LiC6 in P6/mmm (averaged over orientations, single crystal with fully diffuse surfaces) was studied in PBEsol + a Boltzmann size-effect model (remark: not checked against measurements; its bulk resistivity comes from a calculation that missed its lab check), where its resistivity at 295 K for a film thickness of 5 nm equals 26.1 μΩ·cm, its resistivity at 295 K for a film thickness of 10 nm equals 17.4 μΩ·cm, its resistivity at 295 K for a film thickness of 20 nm equals 12.4 μΩ·cm and its resistivity at 295 K for a film thickness of 50 nm equals 9.01 μΩ·cm.
CaNi2Si in P63/mmc, no. 194 ((11-20) surface orientation, in-plane transport direction orthogonal to [1-100], no grain boundaries, purely diffuse surface scattering) was studied in r2SCAN + a Boltzmann size-effect model (remark: not checked against measurements; its bulk resistivity comes from a calculation that missed its lab check), where its resistivity at 295 K for a film thickness of 5 nm equals 96.3 μΩ·cm, its resistivity at 295 K for a film thickness of 10 nm equals 68.3 μΩ·cm and its resistivity at 295 K for a film thickness of 20 nm equals 53.4 μΩ·cm.
YNi2Si2 in I4/mmm, no. 139 (J ∥ [1-10] on (111), single crystal, Fuchs-Sondheimer-type diffuse surfaces with p = 0) was studied in r2SCAN + a Boltzmann size-effect model (remark: not checked against measurements; its bulk resistivity comes from a calculation that missed its lab check), where its resistivity at 295 K for a film thickness of 5 nm equals 31.0 μΩ·cm, its resistivity at 295 K for a film thickness of 10 nm equals 26.0 μΩ·cm and its resistivity at 295 K for a film thickness of 20 nm equals 23.4 μΩ·cm.
Rh2Si in Pnma, no. 62 ((010) surface orientation, in-plane transport direction orthogonal to [100], no grain boundaries, purely diffuse surface scattering) was studied in r2SCAN + a Boltzmann size-effect model (remark: not checked against measurements; its bulk resistivity comes from a calculation that missed its lab check), where its resistivity at 295 K for a film thickness of 5 nm equals 50.6 μΩ·cm, its resistivity at 295 K for a film thickness of 10 nm equals 46.2 μΩ·cm and its resistivity at 295 K for a film thickness of 20 nm equals 44.1 μΩ·cm.
Within r2SCAN + spin-orbit coupling + a Boltzmann size-effect model, A15 trimolybdenum silicide in Pm-3n, no. 223 (Fuchs–Sondheimer p = 0, no grain-boundary scattering, averaged over orientations) (remark: not checked against measurements; its bulk resistivity comes from a calculation that missed its lab check) is found to have a resistivity at 295 K for a film thickness of 5 nm of 22.3 μΩ·cm, a resistivity at 295 K for a film thickness of 10 nm of 17.7 μΩ·cm, a resistivity at 295 K for a film thickness of 20 nm of 15.4 μΩ·cm and a resistivity at 295 K for a film thickness of 50 nm of 14.0 μΩ·cm.
Within r2SCAN + a Boltzmann size-effect model, B2 ruthenium monosilicide ((001) surface orientation, in-plane transport direction orthogonal to [100], no grain boundaries, purely diffuse surface scattering) (remark: not checked against measurements; its bulk resistivity comes from a calculation that missed its lab check) is found to have a resistivity at 295 K for a film thickness of 5 nm of 18.4 μΩ·cm, a resistivity at 295 K for a film thickness of 10 nm of 12.0 μΩ·cm and a resistivity at 295 K for a film thickness of 20 nm of 8.28 μΩ·cm.
B19 WIr in Pmma, no. 51 ((010) surface orientation, in-plane transport direction orthogonal to [100], no grain boundaries, purely diffuse surface scattering) was studied in r2SCAN + a Boltzmann size-effect model (remark: not checked against measurements; its bulk resistivity comes from a calculation that missed its lab check), where its resistivity at 295 K for a film thickness of 5 nm equals 20.0 μΩ·cm, its resistivity at 295 K for a film thickness of 10 nm equals 15.8 μΩ·cm and its resistivity at 295 K for a film thickness of 20 nm equals 13.6 μΩ·cm.
Within r2SCAN + a Boltzmann size-effect model, breithauptite (NiSb) in P63/mmc ((10-10) top surface, current in that plane and perpendicular to [-12-10], single crystal with fully diffuse surfaces) (remark: not checked against measurements; its bulk resistivity comes from a calculation that missed its lab check) is found to have a resistivity at 295 K for a film thickness of 5 nm of 20.8 μΩ·cm, a resistivity at 295 K for a film thickness of 10 nm of 15.4 μΩ·cm and a resistivity at 295 K for a film thickness of 20 nm of 12.3 μΩ·cm.
NbRh3 in P63/mmc, no. 194 (Fuchs–Sondheimer p = 0, no grain-boundary scattering, averaged over orientations) was studied in r2SCAN + spin-orbit coupling + a Boltzmann size-effect model (remark: not checked against measurements; its bulk resistivity comes from a calculation that missed its lab check), where its resistivity at 295 K for a film thickness of 5 nm equals 21.1 μΩ·cm, its resistivity at 295 K for a film thickness of 10 nm equals 16.3 μΩ·cm, its resistivity at 295 K for a film thickness of 20 nm equals 13.7 μΩ·cm and its resistivity at 295 K for a film thickness of 50 nm equals 12.2 μΩ·cm.
Within r2SCAN + a Boltzmann size-effect model, D0a Cu3Al ((011) top surface, current along [100], single crystal, fully diffuse surfaces, setting with a < b) (remark: not checked against measurements; its bulk resistivity comes from a calculation that missed its lab check) is found to have a resistivity at 295 K for a film thickness of 5 nm of 10.3 μΩ·cm, a resistivity at 295 K for a film thickness of 10 nm of 7.04 μΩ·cm and a resistivity at 295 K for a film thickness of 20 nm of 5.27 μΩ·cm.
Within r2SCAN + spin-orbit coupling + a Boltzmann size-effect model, CuAu-type LiBi (Fuchs–Sondheimer p = 0, no grain-boundary scattering, averaged over orientations) (remark: not checked against measurements; its bulk resistivity comes from a calculation that missed its lab check) is found to have a resistivity at 295 K for a film thickness of 5 nm of 38.4 μΩ·cm, a resistivity at 295 K for a film thickness of 10 nm of 30.3 μΩ·cm, a resistivity at 295 K for a film thickness of 20 nm of 26.3 μΩ·cm and a resistivity at 295 K for a film thickness of 50 nm of 24.1 μΩ·cm.
Within r2SCAN + a Boltzmann size-effect model, ScOs2 in P63/mmc, no. 194 (Fuchs–Sondheimer p = 0, no grain-boundary scattering, averaged over orientations) (remark: not checked against measurements; its bulk resistivity comes from a calculation that missed its lab check; the mean free path is too short for Boltzmann transport to be reliable) is found to have a resistivity at 295 K for a film thickness of 5 nm of 95.9 μΩ·cm, a resistivity at 295 K for a film thickness of 10 nm of 88.3 μΩ·cm, a resistivity at 295 K for a film thickness of 20 nm of 84.8 μΩ·cm and a resistivity at 295 K for a film thickness of 50 nm of 82.8 μΩ·cm.
CaCu5 in P6/mmm (averaged over orientations, single crystal with fully diffuse surfaces) was studied in PBEsol + a Boltzmann size-effect model (remark: not checked against measurements; its bulk resistivity comes from a calculation that missed its lab check), where its resistivity at 295 K for a film thickness of 5 nm equals 14.9 μΩ·cm, its resistivity at 295 K for a film thickness of 10 nm equals 10.4 μΩ·cm, its resistivity at 295 K for a film thickness of 20 nm equals 7.90 μΩ·cm and its resistivity at 295 K for a film thickness of 50 nm equals 6.34 μΩ·cm.
β-brass (CuZn) in Pm-3m, no. 221 ((001) surface orientation, in-plane transport direction orthogonal to [100], no grain boundaries, purely diffuse surface scattering) was studied in r2SCAN + a Boltzmann size-effect model (remark: not checked against measurements; its bulk resistivity comes from a calculation that missed its lab check), where its resistivity at 295 K for a film thickness of 5 nm equals 10.6 μΩ·cm, its resistivity at 295 K for a film thickness of 10 nm equals 7.42 μΩ·cm and its resistivity at 295 K for a film thickness of 20 nm equals 5.67 μΩ·cm.
Within r2SCAN + a Boltzmann size-effect model, CaNi2Ge2 in I4/mmm, no. 139 ((001) surface orientation, in-plane transport direction orthogonal to [100], no grain boundaries, purely diffuse surface scattering) (remark: not checked against measurements; its bulk resistivity comes from a calculation that missed its lab check) is found to have a resistivity at 295 K for a film thickness of 5 nm of 26.9 μΩ·cm, a resistivity at 295 K for a film thickness of 10 nm of 23.4 μΩ·cm and a resistivity at 295 K for a film thickness of 20 nm of 21.5 μΩ·cm.
Within r2SCAN + a Boltzmann size-effect model, half-Heusler NiZnSb (J ∥ [10-1] on (111), single crystal, Fuchs-Sondheimer-type diffuse surfaces with p = 0) (remark: not checked against measurements; its bulk resistivity comes from a calculation that missed its lab check) is found to have a resistivity at 295 K for a film thickness of 5 nm of 19.3 μΩ·cm, a resistivity at 295 K for a film thickness of 10 nm of 13.4 μΩ·cm and a resistivity at 295 K for a film thickness of 20 nm of 10.3 μΩ·cm.